{"compound": "Ta2RuPt", "space_group": "I4/mmm", "system": "(100) facet, 8.1 Å film", "method": "HISS+SOC", "work function [eV]": 4.64}
{"compound": "PdAu4Ag3", "system": "(100) thin film, about 10 Å thick ({110} on the underlying tetragonal axes), with Cd for the outermost Ag", "method": "PBEsol", "work function [eV]": 4.66}
{"compound": "Ca2MgRh3", "space_group": "P63/mmc", "system": "(10-10) surface, 4.7 Å film", "method": "r2SCAN+rVV10", "work function [eV]": 2.84}
{"compound": "USi", "space_group": "Pnma", "system": "(010) facet, 5.2 Å film", "method": "r2SCAN", "remark": "doubtful", "work function [eV]": 3.78}
{"compound": "PdAuBi4", "space_group": "P21/c", "system": "(010) facet, 3.4 Å film", "method": "PBEsol", "work function [eV]": 4.61}
{"compound": "Mg3Y3AuCu2", "space_group": "P-62m", "system": "(10-10) surface, 6.4 Å film", "method": "HSE12", "work function [eV]": 2.88}
{"compound": "Ta5Mo", "space_group": "Cmmm", "system": "(010) surface, 13.8 Å film", "method": "LDA", "work function [eV]": 5.00}
{"compound": "YAu2In", "system": "(11-20) thin film, about 9 Å thick (on the ordered crystal's own axes)", "method": "LDA", "work function [eV]": 4.35}